PBE run on Nb2SC (space group #44), (010)-oriented surface, 9.5-Å-thick slab finished: work function = 4.47 eV
r2SCAN run on Hf2CSi (space group #31), (100)-oriented surface, 4.8-Å-thick slab finished: work function = 3.57 eV